First-principles data

[r²SCAN+rVV10] As2BCs2Rb (space group #15): Rb quadrupolar coupling magnitude = 6.85 MHz, Rb NQR frequency ν_NQR (highest line) = 3.65 MHz, Vzz(B) = -2.59 ×10²¹ V/m², boron electric field gradient (EFG) asymmetry parameter = 0.02, B quadrupolar coupling magnitude = 2.54 MHz, B NQR frequency ν_NQR (highest line) = 1.27 MHz
[r2SCAN meta-GGA] Al2CaPtZn (space group #107): formation enthalpy = -0.71 eV atom⁻¹
[r2SCAN meta-GGA] IrNiP (space group #216): imaginary dielectric function ε2 (interband only) at 0.5 eV = 44, imaginary dielectric function ε2 (interband only) at 0.75 eV = 38, imaginary dielectric function ε2 (interband only) at 1 eV = 32, imaginary dielectric function ε2 (interband only) at 1.25 eV = 24, imaginary dielectric function ε2 (interband only) at 1.5 eV = 22, imaginary dielectric function ε2 (interband only) at 2 eV = 15
[r2SCAN meta-GGA] In2La8Y (space group #71): formation enthalpy = -0.20 eV atom⁻¹
[r²SCAN+U shifted to the HSE06 gap] Ge2MgNiO6 (space group #15): refractive index extrapolated to infinite wavelength = 1.83, optical permittivity ε_opt = 3.35, index of refraction n for 589 nm light = 1.86, long-wavelength Δn = 0.029, birefringence value (Δn) at λ = 589 nm = 0.030, νd = 41
[r²SCAN+rVV10] GeI6Pu (space group #12): formation enthalpy = -0.77 eV atom⁻¹
[r2SCAN meta-GGA] IrO8P2Rb (space group #148): occupation n_4p per Rb atom = 6.0, Rb 4p-band center vs. EF (occupied states) = -8.62 eV, occupation n_5d per Ir atom = 6.4, Ir 5d-band center vs. EF (occupied states) = -4.22 eV, occupation n_3p per P atom = 1.1, P 3p-band center vs. EF (occupied states) = -5.90 eV
[r2SCAN meta-GGA] Ga3Pt5 (space group #65): average volume of platinum atoms by Bader partitioning = 17.5 Å3, average volume of gallium atoms by Bader partitioning = 10.4 Å3
[r²SCAN+rVV10] AgK5O2S (space group #123): occupation n_3p per K atom = 5.9, centroid of the occupied K 3p PDOS (E_VBM = 0) = -13.52 eV, occupation n_4d per Ag atom = 9.6, centroid of the occupied Ag 4d PDOS (E_VBM = 0) = -3.46 eV, occupation n_2p per O atom = 5.3, centroid of the occupied O 2p PDOS (E_VBM = 0) = -1.35 eV
[r²SCAN+rVV10] C11H9F3N2O3 (space group #2): occupation n_2p per C atom = 2.6, centroid of the occupied C 2p PDOS (E_VBM = 0) = -4.77 eV, occupation n_1s per H atom = 0.7, centroid of the occupied H 1s PDOS (E_VBM = 0) = -5.04 eV, occupation n_2p per O atom = 4.4, centroid of the occupied O 2p PDOS (E_VBM = 0) = -3.58 eV
[r²SCAN+rVV10 shifted to the HSE06 gap] AgNp3S8Tl2 (space group #8): refractive index along the b axis at 589 nm = 2.37, n(589 nm) nearly ⊥ bc = 2.41, index of refraction at 589 nm for light polarized 8° from the c-axis = 2.72
[r²SCAN+rVV10] C32H26O6 (space group #2): average volume of carbon atoms by Bader partitioning = 9.5 Å3, average volume of hydrogen atoms by Bader partitioning = 6.4 Å3, average volume of oxygen atoms by Bader partitioning = 15.3 Å3
[r²SCAN+U+rVV10] Cs2RbNiCl6 (space group Fm-3m): nearest-neighbour Ni–Cl distance = 2.32 angstrom, nearest-neighbour Rb–Cl distance = 3.01 angstrom, nearest-neighbour Cs–Cl distance = 3.79 angstrom
[r2SCAN meta-GGA] IrRu3V4 (space group #47): mean atomic volume = 13.6 A^3/atom
[r²SCAN+rVV10] SiC6N4H8F6 (space group #65): mh* (∥ b) = 0.71 m0, hole mass along the a-axis = 2.1 m0
[r2SCAN meta-GGA] CeFeGe3 (space group #107): magnetization M = 0.02 μB per atom
[r2SCAN meta-GGA] LiPbYb (space group #187): plasma frequency ωp = 1.28 eV, Fermi velocity vF (rms) = 0.99 ×10⁵ m/s, ρ0λ product = 49.5 ×10⁻¹⁶ Ω m², minimum unscreened plasma frequency = 1.00 eV, maximum plasma energy ħω_p = 1.40 eV, electrical resistivity times electron mean free path (ρ·λ) for transport along the best axis = 40.3 ×10⁻¹⁶ Ω m²
[r2SCAN meta-GGA] Hf4MnPd15 (space group #123): abs(m_spin) on Mn (SOC) = 4.29 Bohr magnetons, total ms (with SOC) = 4.59 μB per formula unit
[r2SCAN meta-GGA] AgGe2LaNi (space group #119): Ge quadrupolar coupling magnitude = 33.7 MHz, Ge NQR frequency ν_NQR (highest line) = 5.57 MHz
[r²SCAN+rVV10] C32H28N2O6S2 (space group #2): S quadrupolar coupling magnitude = 29.3 MHz, S NQR frequency ν_NQR (highest line) = 15.5 MHz
[r²SCAN+U] AlO4W (space group #65): valence-band separation Ev1 − Ev2 within the VBM spin channel = 1.52 eV
[r2SCAN meta-GGA] LiO9P3Sr (space group #2): occupation n_3p per P atom = 1.1, centroid of the occupied P 3p PDOS (E_VBM = 0) = -5.38 eV, occupation n_2p per O atom = 5.0, centroid of the occupied O 2p PDOS (E_VBM = 0) = -2.60 eV
[r2SCAN meta-GGA] Ag2Sc3Zn (space group #123) (remark: metallic, and in good metals electrons carry most of the heat): K/G = 2.23, P-wave velocity VP = 4.83 km s⁻¹, shear sound velocity = 2.56 km s⁻¹, average sound velocity = 2.86 km s⁻¹, Debye temperature TD = 317 K, minimum lattice thermal conductivity = 0.77 W m⁻¹ K⁻¹
[HSE06 hybrid DFT] Bi5FeTi3O15 (space group P21): max. abs. magnetic moment per Fe atom (within atomic spheres) = 3.98 Bohr magnetons, max. abs. magnetic moment per O atom (within atomic spheres) = 0.13 Bohr magnetons